DFT results

Formula; Symmetry; Theory; Direction-averaged hole mass m_h (harmonic mean) [m_0]
KLiSn4I10; I422; DFT-r2SCAN; 2.333